Formula	System	Functional	Remark	Minimum energy thermochemically required for the reaction at 0 K [eV]
gas-phase dissociative electron attachment e⁻ + C2F5CH2OH → CF3CF2CH2⁻ (much stretched) + OH	parent molecule: 2,2,3,3,3-pentafluoro-1-propanol	PBE0-D3(BJ)//ωB97X-D3(BJ)	not checked against measurements	2.28
the gas-phase dissociative ionization e⁻ + Rh(hfac)(CO) → Rh(CO)⁺ + hfac + 2 e⁻	hfac: hexafluoroacetylacetonato	PBE0-D3(BJ)//ωB97X-D3(BJ)	not checked against measurements	11.47